Calculated properties

Br_Al in IrAl(110) (Al/Ir-terminated, site depth 2.2 Å); rev-vdW-DF2; height of Br above the clean surface's top atoms -1.91 Å; displacement of Br from the lattice site 0.33 Å; distance from Br to the nearest Ir 2.41 Å; Bader charge of Br -0.02 e; largest displacement of a host atom 0.18 Å
substitutional Br at the Si site 0.6 Å below the Co/Si-terminated CoSi(100) surface, Br moves off-site on relaxation; rev-vdW-DF2; height of Br above the clean surface's top atoms 1.28 Å; displacement of Br from the lattice site 2.03 Å; distance from Br to the nearest Co 2.42 Å; distance from Br to the nearest Si 2.80 Å; Bader charge of Br -0.41 e; largest displacement of a host atom 0.13 Å